At the ωB97M(2)//PBE0-D3(BJ) level, the gas-phase reaction SnMe3(tBu) → SnMe3 + tBu shows a bond dissociation enthalpy (BDE) at 298 K of 261.6 kJ mol⁻¹. According to DFT-r2SCAN, Ru on Ti's site in Ti3SiC2 (P63/mmc) (the lowest of the inequivalent sites) has a Ru Bader charge of 0.03 e, a local magnetic moment on Ru of 0.0 Bohr magnetons, a relaxation volume ΔV$_{rel}$ of -3.8 Å^3, a closest Ru-C contact of 2.15 Å and a closest Ru-Si contact of 2.54 Å. According to r²SCAN with semicore states, an O atom (bonded to 1 In, 2 Ga and 1 Zn at 1.96 to 2.19 Å) in amorphous phase of In-Ga-Zn-O with 1:3:2 cation stoichiometry (pristine, quenched model 5) (remark: such values missed their lab check; a learned potential made the glass) has a ¹⁷O C_Q of -1.53 MHz. At the B2GP-PLYP-D3(BJ)//ωB97X-D3(BJ) level, the dissociation of gaseous GeN into Ge and N atoms (parent molecule: germanium mononitride) (remark: not checked against measurements; spin-contaminated; an atom's spin-orbit lowering may be too small) shows a bond dissociation energy (BDE) at 0 K of 3.32 eV. According to B2GP-PLYP-D3(BJ)//ωB97X-D3(BJ), dissociative electron ionisation of an isolated RhOBr molecule into RhO⁺, atomic bromine and 2 outgoing electrons (remark: not checked against measurements) has a thermochemical threshold at 0 K of 11.52 eV. At the PBE0-D3(BJ)//ωB97X-D3(BJ) level, the gas-phase dissociative ionization e⁻ + BCl2(NHMe) → BCl(NHMe) + Cl⁺ + 2 e⁻ (remark: not checked against measurements) shows a thermochemical threshold at 0 K of 18.09 eV. According to optB88-vdW//r²SCAN+rVV10, an inhibitor layer of butanethiol (bound by BuSH + F* → C4H9S* + HF) on a-HfO$_{2}$ surface covered with fluorine at 6.7 atoms/nm² (1.19 nm² surface unit cell) (remark: r2SCAN+rVV10 missed its lab check on layers' densities and losses; one patch of a glass that a learned potential made; sensitive to the site; the full layer is unfavourable at 200 °C and 100 Pa; the slab has a lower form; this layer may not form) has a maximum coverage before sites run out or added molecules gain over 0.8 eV less than the first of 4.2 molecules per nm². At the DFT-HSE06 level, interstitial Mg in monoclinic ZrO2 (P21/c) (remark: a lower state may be missing; a further charge may be stable; this method missed its lab check) shows a maximum stable charge state, q$_{max}$ of 2 e and a lowest charge state that is stable of 0.00 e. At the B2GP-PLYP-D3(BJ)//ωB97X-D3(BJ) level, the gas-phase dissociative ionization e⁻ + MnMe(CO)2 → Mn(CO)2 + CH3⁺ + 2 e⁻ (remark: not checked against measurements; spin-contaminated) shows a thermochemical threshold at 0 K of 11.55 eV. At the PBEsol ΔSCF on r²SCAN+rVV10 geometries level, a surface Ge atom (bonded to 3 Ge, and to Hf of the adsorbate; 0.3 Å below the adsorbate-free surface's top heavy atom) beside the adsorbed product of the step HfCl4 → HfCl3* + Cl* on Ge(100)-p(2×2) (clean, buckled dimers) (at a coverage of 0.78/nm²) (remark: its lab check passed, but had no case like this; a 3p hole stands in for the 3d one; the product may have lower forms) shows a binding energy E$_{b}$ of the germanium 3d5/2 level with respect to the vacuum level of the surface without adsorbates (calibrated to one measured line) of 33.54 eV and a Ge 3d5/2 relative binding energy (substrate line set to zero) of -0.29 eV. At the binary-encounter-Bethe (BEB) theory on Hartree-Fock orbitals with an ωB97M-V threshold level, gaseous SH (name: sulfanyl radical) shows a σ$_{max}$ (total electron-impact ionization) of 4.05 Å². At the LAK on r²SCAN geometries level, an O atom (bonded to 3 In and 1 Zn; 3.87 Å from the defect) at interstitial H (charge -1; as a hydroxyl; nearest metals Zn at 2.4 Å, Zn at 2.5 Å, In at 2.5 Å, In at 2.6 Å and In at 2.7 Å) in amorphous In-Zn oxide (In:Zn = 1:1) (remark: such values missed their lab check; a learned potential made the glass; it may ionize in a larger cell; metals trap two of the electrons, and in HSE06 such forms are almost never as stable as charge +1; includes a lasting rearrangement of the glass) shows a ¹⁷O C_Q of 2.86 MHz. According to r²SCAN+rVV10, the reaction O-H* + HfCl4 → O-HfCl3* + HCl at a full inhibitor layer of bis(dimethylamino)dimethylsilane (bound by SiMe2(NMe2)2 + H* → SiC4H12N* + C2H7N; 1.8 per nm²), less one molecule per cell, on amorphous Al$_{2}$O$_{3}$ film surface with an areal OH density of 7.2/nm² (1.11 nm² surface unit cell) (remark: one patch of a glass that a learned potential made; the slab has a lower form) has a partial charge of the reacting Hf atom at the transition state from Bader analysis of 2.60 e and a partial charge of the reacting Cl atom at the transition state from Bader analysis of -0.30 e. At the r²SCAN-D4//PBE0-D3(BJ) level, the gas-phase reaction [Ta(OMe)5]2 → 2 Ta(OMe)5 (remark: not checked against measurements) shows an enthalpy change of dissociation at 298 K of 144.1 kJ mol⁻¹. At the detailed balance with unit sticking on r²SCAN+rVV10//rev-vdW-DF2 level, NHNH adsorbed on Mo(111) (remark: the same calculation in rev-vdW-DF2 missed its lab check on binding energies) shows a log₁₀ of the desorption rate coefficient in s⁻¹ at 200 °C of -17.3, a log₁₀ of the desorption rate coefficient in s⁻¹ at 300 °C of -11.3 and a log₁₀ of the desorption rate coefficient in s⁻¹ at 400 °C of -7.2. At the transition-state theory on r²SCAN+rVV10 level, the reaction Si-CH3 + HF → Si-F + CH4 of one molecule with one Si-CH3 bond in organosilicate glass (SiCOH) with one methyl group to each Si (modelled as Si22C22O33H66) (at one 1.85 Å bond picked for a low product, with the attacked Si bonded to 3 O and 1 C, and the leaving C to 3 H and 1 Si at angles of 110°, 110° and 113° to the bond) (remark: not checked against measurements; the glass is a bond-switching model; may be several orders of magnitude too high; no tunnelling or back reaction) shows a log10 of the rate constant in s⁻¹ from the pre-reaction complex at 25 °C of -17.6 and a log₁₀ k$_{eff}$ (effective rate per bond in s⁻¹, equilibrium with 1 bar gas, 25 °C) of -19.3. According to scalar-relativistic r²SCAN, the potassium–tellurium neutral-atom pair in isolation (in the lowest electronic state located) has an ε$_{HOMO}$(R = 1.2 Å) of -2.08 eV, an ε$_{HOMO}$(R = 1.3 Å) of -3.00 eV, an ε$_{HOMO}$(R = 1.4 Å) of -2.99 eV, an ε$_{HOMO}$(R = 1.5 Å) of -2.99 eV, an ε$_{HOMO}$(R = 1.6 Å) of -3.02 eV and an ε$_{HOMO}$(R = 1.8 Å) of -3.18 eV. At the rev-vdW-DF2 level, an ordered monolayer of the amine C12H27N (R-NH2 → RNH2*, R = dodecyl) on bare (101) surface of anatase TiO$_{2}$ (5.17 molecules/nm², 2 per cell) (remark: this kind of calculation missed its lab check) shows a z$_{max}$(molecules) − z$_{max}$(uncoated surface), excluding H atoms of 15.0 Å. At the DFT-r2SCAN level, a Zn atom (bonded to 4 O; 2.69 Å from the defect) at interstitial H (charge -1; as H on metal; nearest metals Ga at 1.8 Å, In at 2.1 Å, Zn at 2.6 Å, Zn at 2.7 Å and In at 3.0 Å) in amorphous phase of In-Ga-Zn-O with 2:1:1 cation stoichiometry (remark: not checked against measurements; a learned potential made the glass; usually not the lowest form at this charge; without the cell's charged background, about 0.2 eV higher per unit of positive charge; with the core hole its sign may differ) shows a Zn 1s binding energy shift in the initial-state approximation, relative to the Zn mean in the pristine film of 0.26 eV and a Zn 1s binding energy shift in the initial-state approximation, relative to the same atom without the defect of 0.02 eV. According to ωB97X-D3(BJ), gaseous SiPh⁻ (triplet, anion of: phenylsilicon) has a zero-point energy of 2.429 eV. At the RPBE//rev-vdW-DF2 level, adsorbed CCHCHCHCC on Si–Ti-terminated C54-TiSi$_{2}$(131) (lattice constants ordered a < b < c) (remark: the same calculation in rev-vdW-DF2 missed its lab check) shows a ΔE$_{f}$ [CH$_{4}$(g)/H$_{2}$(g) reference] of 8.58 eV. According to r²SCAN+rVV10, a zero-bias MIM junction of FE Hf$_{0.5}$Zr$_{0.5}$O$_{2}$(111) (Pca2_1) with Ru(0001) on both sides (6 cation planes thick, ordered alloy, hcp Ru strained to fit the film, abrupt single-domain model, polarization counted from cubic fluorite, with 1/2 F added for each outermost cation at its top interface, polarized toward the top interface, planes counted from the interface that the polarization points away from) (remark: not checked against measurements) has a Bader charge averaged over the cations in cation plane 1 of 2.57 e, a Bader charge averaged over the cations in cation plane 2 of 2.67 e, a Bader charge averaged over the cations in cation plane 3 of 2.67 e, a Bader charge averaged over the cations in cation plane 4 of 2.67 e, a Bader charge averaged over the cations in cation plane 5 of 2.67 e and a Bader charge averaged over the cations in cation plane 6 of 2.59 e. At the DFT-PBEsol level, polar o-HfO$_{2}$ with 3.12% of the cations replaced by Sr and 1.56% of the O sites left vacant as compensation (epitaxially strained to the (001) plane of the polar phase at -3% biaxial strain, in its own lowest-energy orientation, single Hf$_{31}$SrO$_{63}$ SQS) (remark: not checked against measurements) shows a shortest axis of the pseudocubic unit cell of 4.872 Å, a middle pseudocubic lattice parameter of 5.083 Å and a longest edge of the pseudocubic cell of 5.298 Å. According to rev-vdW-DF2, the reaction Al(C2H5)* + H* → Al* + C2H6* on Al/Rh-terminated RhAl(110) (remark: this method puts whole depositions too far uphill) has a ΔE$_{rxn}$ (species adsorbed separately) of 0.57 eV.